formula; space group; system; theory; remark; result
hydroxylated ZrO2(-111) (monoclinic) with 2.3 terminal OH, 2.3 bridging OH and 2.3 H2O per square nanometre; -; reaction O-H* + InMe3 → O-InMe2* + CH4 (first ligand exchange), A = 1.33 nm² per surface cell; ωB97M-V//r²SCAN+rVV10; r2SCAN+rVV10 missed its lab check on barriers; "E_TS relative to separated reactants -0.35 eV; backward barrier from the adsorbed products 2.09 eV"
Si2Cl6 adsorbed on amorphous HfO2 with 6.7 F per nm²; -; coverage 0.84 per nm², reacted: split into Si2FCl5 (with F from the surface, on Hf) and Cl (on Hf), 1 Si-Cl bond opened; RPBE-D3//r²SCAN+rVV10; "not checked against measurements; one small patch, and a learned potential made the glass; the surface is metastable, as it has a lower form; other products may be lower"; ΔE_ads, reactive, from the gas phase (exothermic < 0) -0.84 eV
α-cristobalite SiO2(101) surface with 4.9 single silanol groups per nm²; -; "band of the bend of OH bonded to Si (mixed with the Si-O stretch of OH bonded to Si; motion of the slab's own bonds; the lower in wavenumber of 2 such; one mode per cell) at the reacting site before the step Hf-O-H* + SiMe3(NMe2) → Hf-O-SiMe3* + HNMe2 (earlier: HfCl4 binds at O-H and loses Cl as HCl, then H2O replaces the grafted group's Cl with OH, releasing HCl (three times)), in-plane cell area of 1.6 nm²"; r²SCAN+rVV10; not checked against measurements; infrared band strength per cell for out-of-plane polarisation 1.3 km/mol
amorphous phase of In-Ga-Zn-O with 1:4:1 cation stoichiometry; -; O atom (neighbours Ga at 1.80 Å (which has 4 O), Ga at 1.85 Å (4 O), Ga at 1.93 Å (5 O)), no defects, quench #7; LAK ΔSCF on r²SCAN geometries; "not checked against measurements; a learned potential made the glass"; O 1s core-level binding energy shift relative to the O average in the defect-free film 0.78 eV
Ga2O3 in the amorphous phase; -; "Ga atom (bonded to 5 O; to 4 O without the defect; 3.64 Å from the defect) at an O vacancy (charge 0; the missing O was bonded to 3 Ga; nearest metals Ga at 1.4 Å, Ga at 1.7 Å, Ga at 2.3 Å, Ga at 3.3 Å and Ga at 3.4 Å)"; r2SCAN meta-GGA; "not checked against measurements; a learned potential made the glass; includes a lasting rearrangement of the glass; with the core hole its sign may differ"; "initial-state Ga 1s core-level binding energy shift relative to the Ga average in the defect-free film -0.04 eV; Ga 1s binding energy shift without final-state effects, relative to the same atom in the absence of the defect -0.18 eV"
non-crystalline In-Ga oxide of metal composition In:Ga = 3:1; -; "In atom (with a share of the trapped electrons; neighbours O at 2.23, 2.27, 2.32, 2.35 and 2.39 Å; nearest metal In at 2.86 Å; 1.78 Å from the defect) at an O vacancy with one H 3.2 Å away (charge -1; as H on metal; the missing O was bonded to 4 In; the metals nearest to the vacant site are In at 1.8 Å, In at 1.8 Å, In at 2.4 Å, In at 3.8 Å and In at 3.8 Å)"; HSE06 ΔSCF on r²SCAN geometries; "not checked against measurements; a learned potential made the glass; metals trap two of the electrons, and in HSE06 such forms are almost never as stable as charge +1; without the cell's charged background, about 0.2 eV higher per unit of positive charge"; In 3d core-level binding energy shift relative to the In average in the defect-free film -0.26 eV
OH-terminated α-Al2O3(0001) with 15.3 bridging OH nm⁻²; -; gain peak (mostly the wag of CH2 bonded to two C) in the infrared difference spectrum (after less before, reacting groups only, field normal to the surface, 20 cm-1 line width) of the step O-H* + Ru(EtCp)2 → O-Ru(EtCp)* + EtCpH, in-plane cell area of 1.4 nm²; r²SCAN+rVV10; "not checked against measurements; the product may have lower forms"; integrated absorption intensity A gained per cell, as for one IR line of equal height 3.5 km/mol
hexagonal La2O3; P-3m1; Fe on La's site, charge +1, spin 3, about Cs symmetry, nucleus: Fe with 4 O at 1.90 to 1.92 Å, part of the defect and with the most spin; PBEsol on HSE06 geometries; "transition-metal guests' couplings missed their lab check; not a gapped ground state in this method; the orbital term is left out, and may be large"; "⁵⁷Fe Fermi contact coupling -9.61 MHz; anisotropic ⁵⁷Fe hyperfine coupling constant b (A∥ = a + 2b) 0.05 MHz"